{"formula": "AuGaTe2", "sg": "P1, triclinic", "case": "Bi-for-Te substitution (site 1 of 4), 1 out of 12", "xc": "optPBE-vdW", "substitutional energy [eV]": 0.48}
{"formula": "Cd3HgTe4", "sg": "I-42m, tetragonal", "case": "Sb-for-Te substitution, 1 out of 16", "xc": "HSE06 hybrid DFT", "remark": "doubtful: it includes the strain energy of another functional's geometry", "substitutional energy [eV]": 1.80}
{"formula": "LiBa2AlS4", "sg": "P21/m", "case": "P substituting for S (site 1 of 3), 1 in 16", "xc": "SevenNet-0 (machine-learned potential)", "substitutional energy [eV]": 2.19}
{"formula": "Ti3Se2", "sg": "I4/mmm", "case": "Te substituting for Se, 1 in 10", "xc": "r2SCAN+D3(BJ)", "substitutional energy [eV]": 1.19}
{"formula": "Ti4MoC4N", "sg": "R-3m", "case": "Ru substituting for Mo, 1 in 4", "xc": "PET-OMat-S (machine-learned potential)", "substitutional energy [eV]": 1.69}
{"formula": "Mn2CoAl", "sg": "F-43m, cubic", "case": "Hg-for-Al substitution, 1 out of 8", "xc": "r2SCAN+rVV10", "remark": "doubtful: the run may have ended in a false, metastable or unconverged electronic or spin state", "substitutional energy [eV]": 1.86}
{"formula": "LiBeSb", "sg": "Cmc21, orthorhombic", "case": "Hg-for-Li substitution, 1 out of 8", "xc": "PET-OMat-S (machine-learned potential)", "substitutional energy [eV]": 2.53}
{"formula": "Pt5Al3", "sg": "Pbam, orthorhombic", "case": "Ir-for-Pt substitution (next to 5 Al and 7 Pt), 1 out of 20", "xc": "DFT (PBEsol)", "substitutional energy [eV]": 0.41}
{"formula": "CdO", "sg": "I4/mcm, tetragonal", "case": "Cl-for-O substitution, 1 out of 16", "xc": "DFT (PBEsol)", "substitutional energy [eV]": 0.96}
{"formula": "Ni6PtGe4", "sg": "P3m1, trigonal", "case": "Sb-for-Ge substitution (site 1 of 4), 1 out of 12", "xc": "HSE06 hybrid DFT", "substitutional energy [eV]": -0.35}
{"formula": "Hf2Co12Si7", "sg": "P-6, hexagonal", "case": "Ir-for-Co substitution (4-fold site), 1 out of 24", "xc": "r2SCAN meta-GGA", "substitutional energy [eV]": -0.48}
{"formula": "1T-TiS2", "sg": "P-3m1, trigonal", "case": "Hf-for-Ti substitution, 1 out of 9", "xc": "r2SCAN+D3(BJ)-ATM", "substitutional energy [eV]": -0.71}
{"formula": "mitrofanovite Pt3Te4", "case": "S-for-Te substitution (site 1 of 2), 1 out of 16", "xc": "PET-OMat-S (machine-learned potential)", "substitutional energy [eV]": 0.39}
{"formula": "HfZrTi2N4", "sg": "P4/mmm, tetragonal", "case": "Mo-for-Ti substitution, 1 out of 8", "xc": "SCAN+rVV10", "remark": "doubtful: it includes the strain energy of another functional's geometry", "substitutional energy [eV]": 3.19}
{"formula": "Ge3Si5C6", "sg": "P1, triclinic", "case": "B-for-C substitution (site 6 of 6), 1 out of 12", "xc": "MACE-MPA-0 (machine-learned potential)", "substitutional energy [eV]": -0.10}
{"formula": "BiTaO4", "sg": "Pnc2, orthorhombic", "case": "Sn-for-Bi substitution, 1 out of 4", "xc": "WC", "remark": "doubtful: it includes the strain energy of another functional's geometry", "substitutional energy [eV]": 0.35}
{"formula": "YClBr2", "sg": "C2/m, monoclinic", "case": "Te-for-Br substitution, 1 out of 16", "xc": "rVV10", "substitutional energy [eV]": 2.97}
{"formula": "Sr2LaCu9", "sg": "C2/m", "case": "Li substituting for Cu (site 3 of 3), 1 in 27", "xc": "r2SCAN+SOC", "remark": "doubtful: it includes the strain energy of another functional's geometry", "substitutional energy [eV]": 0.21}
{"formula": "Zr2Pt2GaBi", "sg": "I-42d, tetragonal", "case": "Tl-for-Ga substitution, 1 out of 4", "xc": "DFT (PBEsol)", "substitutional energy [eV]": 0.94}
{"formula": "Ba4PtO6", "sg": "R-3c", "case": "In substituting for Pt, 1 in 4", "xc": "PET-OMat-S (machine-learned potential)", "substitutional energy [eV]": -1.53}
{"formula": "Ta3B2", "sg": "P4/mbm, tetragonal", "case": "Ni-for-Ta substitution (6-fold site), 1 out of 18", "xc": "r2SCAN meta-GGA", "substitutional energy [eV]": 3.12}
{"formula": "Hf2TaMoSi2", "sg": "Pmc21, orthorhombic", "case": "Zr-for-Ta substitution, 1 out of 4", "xc": "PET-MAD-S 1.6 (machine-learned potential)", "substitutional energy [eV]": 0.26}
{"formula": "BaSn3O4", "sg": "P-62c, hexagonal", "case": "Au-for-Sn substitution, 1 out of 12", "xc": "HSE06 hybrid DFT", "remark": "doubtful: it includes the strain energy of another functional's geometry", "substitutional energy [eV]": 3.86}
{"formula": "WRuCu2Al6", "sg": "C2, monoclinic", "case": "Au-for-Cu substitution (14-fold site), 1 out of 6", "xc": "SevenNet-0 (machine-learned potential)", "substitutional energy [eV]": -0.41}
{"formula": "In7AlP2Sb6", "sg": "Pm, monoclinic", "case": "Hf-for-In substitution (site 3 of 7), 1 out of 14", "xc": "DFT (PBEsol)", "remark": "doubtful", "substitutional energy [eV]": 0.69}
{"formula": "MgLa2Zn4In3", "sg": "C222, orthorhombic", "case": "Cd-for-In substitution (4-fold site), 1 out of 9", "xc": "DFT (PBEsol)", "substitutional energy [eV]": 0.45}
{"formula": "In5N3P2", "sg": "Cm", "case": "Pb substituting for In (site 3 of 5), 1 in 15", "xc": "r2SCAN meta-GGA", "substitutional energy [eV]": 1.44}
{"formula": "Zn6S3Se2Te", "sg": "Cm, monoclinic", "case": "P-for-S substitution (site 2 of 3), 1 out of 9", "xc": "HSE06 hybrid DFT", "remark": "doubtful: it includes the strain energy of another functional's geometry", "substitutional energy [eV]": 2.41}
{"formula": "Hf3NiSi3", "sg": "C2/m, monoclinic", "case": "Ga-for-Si substitution (next to 7 Hf, 1 Ni and 1 Si), 1 out of 18", "xc": "DFT (PBEsol)", "substitutional energy [eV]": 0.81}
{"formula": "Zr2WGe2", "sg": "P4/mbm, tetragonal", "case": "Hf-for-Zr substitution, 1 out of 12", "xc": "HSE06 hybrid DFT", "remark": "doubtful: it includes the strain energy of another functional's geometry", "substitutional energy [eV]": 0.23}
{"formula": "Ta3NbCo8", "sg": "P-4m2, tetragonal", "case": "Mo-for-Ta substitution (next to 12 Co and 4 Ta), 1 out of 6", "xc": "DFT-LDA", "remark": "doubtful: it includes the strain energy of another functional's geometry", "substitutional energy [eV]": 0.78}
{"formula": "alpha-AgGaO2", "case": "Hf-for-Ga substitution, 1 out of 7", "xc": "HSE06 hybrid DFT", "substitutional energy [eV]": -3.18}